DFT results

| crystal | case | functional | remark | ΔEB(O 1s, initial state) with respect to the pristine-film O average [eV] | initial-state O 1s core-level binding energy shift relative to the same atom in the defect-free structure [eV] |
|---|---|---|---|---|---|
| InGaZnO4 (amorphous) | O atom (bonded to 2 In and 1 Zn; to 2 In and 2 Zn without the defect; 2.62 Å from the defect) at an O vacancy (charge +2; the missing O was bonded to 3 In and 1 Zn; nearest metals Zn at 1.7 Å, In at 2.2 Å, In at 2.3 Å, Ga at 3.1 Å and Ga at 3.3 Å) | r2SCAN meta-GGA | not checked against measurements; a learned potential made the glass; includes a lasting rearrangement of the glass; without the cell's charged background, about 0.2 eV higher per unit of positive charge; with the core hole its sign may differ | -0.05 | -0.34 |